First-principles data

rev-vdW-DF2 run on α-cristobalite SiO2(101) with 4.9 single silanols per nm², band of the O-H stretch of weakly hydrogen-bonded OH bonded to Si (one mode per cell) at the reacting site before the step O-H* + RuCp2 → O-Ru(C5H5)* + CpH, 1.6 nm² cell (remark: not checked against measurements) finished: infrared intensity per cell for polarization perpendicular to the surface = 17 km/mol
r²SCAN ΔSCF on r²SCAN+rVV10 geometries run on clean (110)-oriented RuAl surface, N atom (in C11H22HfN3; bonded to 2 C and Hf, and to Ru of the surface) of reacted HfCp(NMe2)3 (split into C11H22HfN3 (on Al and Ru) and H (on Ru)), coverage 1.00 per nm² (remark: not checked against measurements; other products may be lower) finished: ΔBE(N 1s) vs. N bonded to 2 C and Hf in HfCp(NMe2)3(g) (adsorbate-free surface work function added) = 0.27 eV, initial-state part of the N 1s shift (relative to N bonded to 2 C and Hf in gaseous HfCp(NMe2)3, after adding the adsorbate-free surface's work function) = 2.38 eV, final-state (screening) part of the N 1s shift (relative to N bonded to 2 C and Hf in gaseous HfCp(NMe2)3, after adding the adsorbate-free surface's work function) = -2.11 eV
ωB97M-V//r²SCAN+rVV10 run on phenol adsorbed on hydroxylated monoclinic ZrO2(-111), with 4.5 bridging OH per nm², coverage 0.75 per nm², reacted: split into C6H5O (on Zr) and H (on O), 1 O-H bond opened (remark: not checked against measurements; other products may be lower) finished: energy change on reactive adsorption of the gas-phase molecule (negative if exothermic) = -1.94 eV
transition-state theory on HSE06-D3(BJ)//r²SCAN+rVV10 run on native copper oxide modeled as Cu2O(100) with 5.6 bridging OH nm⁻², reaction [C2H3O2]* + Hf(NMe2)4 → NMe2* + [C2H3O2]Hf(NMe2)3* (Hf(NMe2)4 = tetrakis(dimethylamido)hafnium) at a full inhibitor layer of acetic acid (bound by AcOH + OH* → C2H3O2* + H2O; 5.6 per nm²), 1.43 nm² cell, gas at 10 Pa (remark: not checked against measurements; an unconfirmed saddle; in the adsorbed product the ligand only bridges to the surface; the product can fall back, so it assumes a further step that takes 1 s; with estimated vibrations) finished: log10(net TOF / s⁻¹) at 150 °C, without competing reactions = -22.5, log10(net TOF / s⁻¹) at 250 °C, without competing reactions = -22.0, log10(net TOF / s⁻¹) at 350 °C, without competing reactions = -21.6
ωB97M-V/SMD//B3LYP-D4 run on aq. reaction producing NH3 + InF(OH)2(H2O) from HF + In(OH)2(NH2)(H2O), undissociated molecules at 1 mol/L in pure water, no explicit solvent (remark: checked against only a few measurements; the continuum hydrates HF too weakly) finished: reaction free energy at 25 °C = -7.9 kJ/mol, ΔE_elec of reaction = -5.1 kJ/mol
HSE06 on r²SCAN geometries run on glassy Ga2O3, O atom (bonded to 3 Ga; 3.99 Å from the defect) at interstitial H (charge +1; as a hydroxyl; nearest metals Ga at 2.2 Å, Ga at 2.3 Å, Ga at 2.6 Å, Ga at 2.9 Å and Ga at 2.9 Å) (remark: such values missed their lab check; a learned potential made the glass; includes a lasting rearrangement of the glass) finished: ¹⁷O NMR quadrupolar coupling parameter C_Q = 5.74 MHz
r²SCAN+rVV10 run on baddeleyite-type (P21/c) ZrO2 with 1.56% of O sites left empty and no charge compensation of the vacancies, clamped to the polar phase's (001) plane at -2% biaxial strain, in its own lowest orientation, Zr32O63 cell (remark: not checked against measurements) finished: minimum pseudocubic lattice parameter = 4.960 angstrom, length of the middle pseudocubic axis = 5.165 angstrom, long-axis lattice parameter of the pseudocubic cell = 5.347 angstrom
PBE0-D3(BJ)/SMD//B3LYP-D4 with 12 explicit outer waters run on the aqueous equilibrium [Pd(H2O)4]²⁺ + C6H4N3⁻ ⇌ [Pd(C6H4N3)(H2O)3]⁺ + H2O, ligand, in any protonation state: benzotriazole (remark: the same calculation in ωB97M-V/SMD missed its lab check; the method's mean absolute error on like measurements is 2.2 log units; a structure keeps a stray imaginary mode) finished: log10 of the stability constant at 25 °C = 13.0